First-principles data

According to SevenNet-0 (machine-learned potential), a neutral Pt vacancy (8-fold site) in LaPt4Ni (space group P-31m) (36-atom cell, from the pure elements) has a ΔEf of 1.54 eV. At the vdW-DF2 level, a freestanding sheet of HfS2 shows a theoretical largest Eg near the Fermi energy of 1.441 eV and a theoretical ε(lowest unoccupied) − ε(highest occupied) of 1.441 eV.